First-principles data

Compound, Symmetry, Case, Method, Offset ΔQ of the potential energy curve minima for charge states -1 and -2 [amu^½ Å], Maximum displacement of any atom between the q = -1 and q = -2 geometries [angstrom]
monoclinic HfO2, P21/c, "Ti on Hf's site, net spin 1 μB at charge -1 and 2 μB at charge -2", r²SCAN, 1.28, 0.10